Computed values

Cu4LaSb3O4S2Se2 (I4mm) | B3PW91 | calculated band gap: 1.4 eV
LaCoBC (P4/nmm) | TM | calculated band gap: 0.0 eV
TiVO3 (R3c) | LDA (remark: not the ground state) | calculated band gap: 0.0 eV
LuBiO4 (P2/c) | PBEsol | calculated band gap: 0.5 eV
Li2ZnSiS4 (C2) | HSE06 | calculated band gap: 4.4 eV [observed: Li2ZnSiS4 (orthorhombic): band gap 3.9 eV]
ZrAu2 (I4/mmm) | HISS | calculated band gap: 0.0 eV
Mg2Pd3Sn (P-3m1) | HSE06 | calculated band gap: 0.0 eV
In3BiTe4(100) slab (I4/mmm), 12.5 Å film | PBEsol | calculated band gap: 0.0 eV
LiMgBN2(100) slab (I-4m2), 3.8 Å film | HSEsol | calculated band gap: 3.6 eV
SrScAs(100) slab (I4/mmm), 6.6 Å film | HSE06 | calculated band gap: 0.0 eV
WPd4, (001) film, about 8 Å thick, with Ni for the outermost Pd | LDA | calculated band gap: 0.0 eV
BaSrBi4O12 (C2/m) | r2SCANh | calculated band gap: 2.5 eV
CuAlSSe (Ama2) | LDA | calculated band gap: 0.3 eV
Hf6GaSb2(10-10) slab (P-62m), 13.0 Å film | HSE06 | calculated band gap: 0.0 eV
SrCaAg2As2(11-20) slab (P-3m1), 6.7 Å film | HISS | calculated band gap: 0.7 eV
YbCu2Si2(100) slab (I4/mmm), 7.8 Å film | r2SCAN | calculated band gap: 0.0 eV [observed: bulk YbCu2Si2 (ThCr2Si2 type, I4/mmm): band gap 0 eV (a metal, no gap)]
SrNi2Zn3 (P6/mmm) | WC | calculated band gap: 0.0 eV
Hf2S3Se (P-3m1), two-dimensional structure, 2 layers | HSE06+D3 | calculated band gap: 1.6 eV
MgC2 (P42/mnm) | r2SCAN0 | calculated band gap: 4.7 eV
Mn2Rh3Ge (Cmmm), (010) surface, 6.4 Å film | PBEsol | calculated band gap: 0.0 eV
BaVSn2F8(010) slab (P-1), 5.5 Å film | HSE06 | calculated band gap: 2.3 eV
Fe2SN3 (Pm) | HSE06 (remark: doubtful: it relaxed to a cell whose proportions differ from the given one's by over 8%) | calculated band gap: 0.0 eV
Si7C(100) slab (I-42m), 12.9 Å film | HSE06 | calculated band gap: 0.4 eV
Rb4ThSe4 (P-1) | HSE06 | calculated band gap: 2.4 eV